Simulation summary

NbRuNiAl in F-43m, (110) surface, 6.4 Å film by SG4 => γ_surf 2.2 J m-2
Zr3Fe2Ir in P4/mmm, (110) surface, 9.0 Å film by DFT (PBEsol) => γ_surf 2.0 J m-2
TiMo3S4Se4 in P3m1, #156, Br_S (site 1 of 4), on 1 of 16 sublattice sites by rVV10 => average DOS within approximately ±0.4 eV of the Fermi level 0.312 states/eV per atom
C14 TiCr2, Si_Cr (6-fold site), on 1 of 24 sublattice sites by r2SCAN meta-GGA => average DOS within approximately ±0.4 eV of the Fermi level 0.735 states/eV per atom